First-principles data

With r²SCAN+rVV10 shifted to the HSE06 gap, we obtain for Na3Mn2Se4 (C2/c) a refractive index at 589 nm for light polarized at 17° to a of 2.09, a b-axis refractive index at 589 nm of 2.41 and a refractive index at 589 nm at 14° to the c axis of 2.79.